formula, symmetry, theory, plasma energy ħω_p [eV], root mean square (RMS) electron velocity on the Fermi surface [×10⁵ m/s], ρλ [×10⁻¹⁶ Ω m²], smallest intraband plasma frequency [eV], "ωp,max [eV]", ρ × λ (best axis) [×10⁻¹⁶ Ω m²]
monoclinic intermetallic MnPd4Bi, "C2/m, #12", DFT-r2SCAN, 4.16, 4.69, 14.6, 3.73, 4.85, 11.2
La5SnSi2, I4/mcm, DFT-r2SCAN, 1.89, 2.36, 35.7, 1.63, 2.00, 31.2